First-principles data

a (010)-oriented β-dimagnesium diphosphate surface (Mg termination above 2 O, from the bulk band edges) was studied in r2SCAN meta-GGA, where its electron affinity equals 0.52 eV.
The (10-14) surface plane of AlTiV2O6 (aluminum titanium vanadium oxide) [R3] (O termination above 2 O, from the bulk band edges) was studied in HSE06 hybrid DFT, where its electron affinity equals 3.73 eV.